We ran harmonic transition-state theory on r2SCAN+rVV10//rev-vdW-DF2 on the dissociation of adsorbed N2H4 into 2 adsorbed NH2 on Ru(0001) with 5.9 preadsorbed NH per nm² (periodic surface cell of 1.02 square nanometres) (remark: the same calculation in rev-vdW-DF2 missed its lab check on clean surfaces' barriers; any barrier to entering the layer is left out) and found that its log10 of the reaction probability per collision from the gas (300 °C, if the layer doesn't block it) is 0.0.